Calculated properties

rubidium potassium selenide (RbKSe<sub>3</sub>) (space group Cm, monoclinic) by revPBE -> theoretical bandgap energy 0.7 eV
Sn<sub>2</sub>Ge<sub>3</sub>Si<sub>7</sub> (space group P3m1, trigonal), substitutional Bi impurity at the Sn site (next to 4 Si), 1 of 6 replaced by r2SCAN -> unit cell dimension a 4.002 Å, c-axis lattice parameter 19.98 Å, ⟨d<sub>NN</sub>⟩ (dopant site, 4-fold coordination) 2.658 Å, relative change in volume per atom 0.714 %
B<sub>6</sub>P (space group R-3m, rhombohedral), (10-11) surface plane, 9.5 Å thin film by PBE -> surface energy per unit area 3.2 J/m2
Bi2Sb4Se6Te3, S substituting for Se (next to 3 Sb) in a sheet, 1 in 12 by revTPSS (remark: doubtful) -> VBM depth below vacuum 5.7 eV
zinc-blende HgSe (space group F-43m), (110) surface, 6.6 Å film by TPSS (remark: doubtful: it includes the strain energy of another functional's geometry) -> surface energy per unit area 0.1 J/m2
Ta2Si (space group I4/mcm), As substituting for Si, 6.25% As by r2SCAN -> density of states within about 0.4 eV of the Fermi energy 0.547 states/eV per atom
YNi<sub>2</sub>Pt<sub>3</sub> intermetallic (space group Cmmm, orthorhombic) by vdW-DF-cx -> net magnetic moment μ 0.0 μ_B/atom
AgIn (space group C2/m), (100) surface, 14.4 Å film by WC -> work function φ 4.1 eV
ScHO<sub>2</sub> (space group Cmc2<sub>1</sub>, orthorhombic), 2D slab, 1L by HSE06 -> theoretical bandgap energy 5.3 eV
ruthenium palladium silicide (RuPdSi<sub>2</sub>) (space group P2<sub>1</sub>, monoclinic), (0 0 1) surface plane, 14.2 Å thin film by PBE -> work function φ 4.7 eV
Ga2AlPAs2 (space group I-4m2) by PBE -> hole effective mass (harmonic mean over directions) 0.179 m₀
scandium indium aluminum nitride (Sc<sub>2</sub>InAl<sub>2</sub>N<sub>5</sub>) (space group R-3m, rhombohedral), substitutional Cd impurity at the Al site, 1 of 8 replaced by PBE -> total spin moment per cell 0.997 μ_B, largest local magnetic moment (spin contribution) 0.142 μ_B
Zr2CN (space group P4/mmm) by PBE -> density of states within about 0.4 eV of the Fermi energy 0.235 states/eV per atom
AlBN<sub>2</sub>, (11-20) thin film, ~7 Å thick, indexed on the ordered crystal's axes, outermost Al replaced by In by r2SCAN -> VBM depth below vacuum 4.1 eV
ordered Hg<sub>0.5</sub>Zn<sub>0.5</sub>S (space group R3m, rhombohedral), (11-20) surface plane, 7.9 Å thin film by HSE06@PBE -> VBM depth below vacuum 6.6 eV
CoPt<sub>3</sub>Ni<sub>2</sub> intermetallic (space group P4/mmm, tetragonal), (1 1 0) surface plane, 7.5 Å thin film by PBEsol -> density of states within about 0.2 eV of the Fermi energy 1.401 states/eV per atom, spin polarization near E<sub>F</sub> -48.56 %, largest local magnetic moment (spin contribution) 1.976 μ_B